Au3AsSe4 in #121 by vdW-DF-C09 (remark: without LO-TO splitting) => highest phonon wavenumber at q = 0 (without LO–TO splitting) 197 cm^-1
Zr2CB in #123 by GGA-PBEsol (remark: without LO-TO splitting) => highest phonon wavenumber at q = 0 (without LO–TO splitting) 559 cm^-1
NbMoS2Se2 in #8 by GFN1-xTB (tight binding) (remark: without LO-TO splitting) => highest phonon wavenumber at q = 0 (without LO–TO splitting) 351 cm^-1
BiFe2AlO6 in #146 by MACE-MPA-0 (machine-learned potential) (remark: without LO-TO splitting) => highest phonon wavenumber at q = 0 (without LO–TO splitting) 579 cm^-1